Simulation summary

formula & symmetry & functional & remark & theoretical band gap [eV] & experiment \\
\hline
MgMnTe2 & R3m & HSE & - & 3.01 & - \\
CuF$_{6}$Mo & I4/mmm & r2SCAN+U & - & 0.67 & - \\
wurtz-stannite CZSiS & - & HSE & - & 2.67 & band gap = 3.04 eV (orthorhombic, wurtzite-derived) \\
stringhamite (CaCuSiO$_{4}$·H$_{2}$O) & - & HSE & - & 4.18 & - \\
TbCoH4 & Cmcm & HSE & 4f levels left out & 1.11 & - \\
NaFe2Mo3O12 & P-1 & HSE & - & 0.96 & - \\
BiO$_{4}$Zr & Cmmm & r²SCAN & - & 0.00 & - \\
Ba3LaV3O12 & Cm & HSE & - & 4.98 & - \\
Er$_{2}$K$_{2}$NpSe$_{6}$ & C2/m & r2SCAN+rVV10 & 4f levels left out & 1.46 & - \\
AmS$_{3}$U & Pnma & r²SCAN & - & 0.00 & - \\
Cl$_{2}$Mn$_{2}$O & Fddd & r2SCAN+U & - & 2.90 & - \\
As$_{2}$Sr & P2$_{1}$/m & HSE & - & 0.00 & - \\
AuPdPt$_{2}$Sc$_{4}$ & R$\bar{3}$m & r²SCAN & - & 0.00 & - \\
K$_{3}$NaO$_{9}$Pu$_{2}$ & P$\bar{3}$m1 & r²SCAN & - & 1.68 & - \\
iridium(VI) oxide & P6$_{3}$22 & r²SCAN & - & 0.00 & - \\
Ga$_{2}$Se$_{2}$SrTe$_{2}$ & Cccm & HSE & - & 1.80 & - \\
Na$_{2}$O$_{7}$Se$_{2}$ & P$\bar{1}$ & HSE & - & 5.17 & - \\
Ra3CoTa2O9 & P-3m1 & HSE & - & 4.01 & - \\
KTlGa2Br8 & R-3 & HSE & - & 4.91 & - \\
Ni$_{5}$Sb$_{3}$Y & Cmcm & r²SCAN & - & 0.00 & - \\
LaNa$_{2}$Te$_{4}$Y & P2/m & HSE & - & 1.92 & - \\
Na2Cr2TiTe6 & C2/m & HSE & - & 0.22 & - \\
AlCa$_{2}$GeP & P2$_{1}$/m & HSE & - & 0.44 & - \\
MnMo$_{2}$S$_{4}$ & C2/m & HSE & - & 1.09 & - \\
Br$_{6}$GdKNa$_{2}$ & R3 & HSE & - & 5.55 & - \\
CrNb$_{2}$Te$_{4}$ & C2/m & HSE & - & 0.00 & - \\
AuF$_{6}$Rb & R$\bar{3}$ & HSE & - & 4.52 & - \\
AlO$_{6}$SnTa & P$\bar{3}$1c & HSE & - & 4.37 & - \\
Cl$_{6}$CrKSc & C2/c & HSE & - & 3.22 & - \\
Br$_{6}$HgKRu & P312 & r2SCAN+rVV10 & - & 0.37 & - \\
Rb$_{3}$S$_{6}$Sn$_{2}$U & C2/m & r2SCAN+rVV10 & - & 1.07 & - \\
Na₃PrAc₂Te₆ & C2/m, #12 & HSE & 4f levels left out & 2.06 & - \\